DFT results

monoclinic Pt<sub>2</sub>Cu<sub>3</sub> (C2/m) by DFT-r2SCAN -> electron-phonon resistivity at 300 K 7.1 uOhm cm
monoclinic GaB<sub>3</sub>P<sub>3</sub>Sb (Cm) by DFT-PBEsol -> Debye temperature derived from elastic moduli 624.6 K